{"compound": "BiGaO3 (0 1 0) surface", "space_group": "Pcca", "method": "band alignment in G0W0 (on r2SCAN's bands)", "remark": "about 1.7 eV less on a face of like energy", "G0W0 driving force for photocatalytic hydrogen evolution at pH 7 [eV]": 1.63}